Computed values

- monoclinic Ag2Hf2NbPO10 in C2: r²SCAN+D3(BJ) (remark: doubtful: it includes the strain energy of another functional's geometry) E_form -2.6 eV/atom
- antiperovskite Sr3SnO: HSE volume per atom 27 Å3/atom
- monoclinic Al4TiO8 in C2/m: HSEsol isotropic shear modulus μ (Hill approximation) 106.5 GPa, Young's modulus (Voigt–Reuss–Hill average) 270.2 GPa, highest Γ-point phonon frequency of the simulation cell 916.0 cm^-1, Voigt-Reuss-Hill Poisson ratio ν_VRH 0.269, longitudinal wave speed cL in a polycrystal 9.619 km s⁻¹, transverse sound velocity vt of the polycrystalline aggregate 5.411 km s⁻¹
- cubic IrZnCuGa in F-43m: optB88-vdW E_form -0.1 eV/atom
- Rb3K3Hg3Te2Se in Imm2, at 2 GPa: GGA-PBEsol orientationally averaged electronic relative permittivity εr,∞ 7.178, isotropically averaged refractive index n(λ → ∞) 2.679
- orthorhombic AuAgSn in Imm2: HISS+SOC volume per atom 21 Å3/atom
- tetragonal SrMgSb in I4/mmm: r²SCAN volume per atom 30 Å3/atom
- tetragonal beryllium sulfide in P4/nmm: HSE06+D3 calculated VBM–CBM gap 4.4 eV [experiment: BeS (F-43m): band gap = 5.5 eV]